crystal  space group  system  functional  remark  average DOS within approximately ±0.4 eV of the Fermi level [states/eV per atom]
Mg2ScAs2  P-3m1, no. 164  -  HSE06  -  0.359
Nb4ZnAlC2  P-6m2, no. 187  N_C, 1 in 8  HSE06  -  0.361
W2TiMoSe8  Pmm2, no. 25  Te_Se (next to 1 Ti and 2 W), 1 in 16  optB88-vdW  doubtful: the average over energy may be far from the value at the Fermi level itself, and can even change the other way  0.332
AuCuAg2  P4/mmm, no. 123  -  HISS  -  0.221